Task: estimate the PBEsol result for ordered Mg0.2Zn0.8S (I-4) (on the lattice of MgZn4Se5) (remark: without LO-TO splitting).
Answer: highest optical phonon frequency at Γ 278 cm⁻¹

Task: estimate the PET-OMat-S (machine-learned potential) result for Pb2CdS2Se (P-3m1) (remark: without LO-TO splitting).
Answer: highest optical phonon frequency at Γ 222 cm⁻¹